Computed values

crystal  symmetry  theory  average QTAIM charge of K [e]  average QTAIM charge of Bi [e]  average QTAIM charge of Np [e]  average QTAIM charge of S [e]
K2BiNpS4  P2/m  r²SCAN+rVV10  0.80  1.37  1.88  -1.21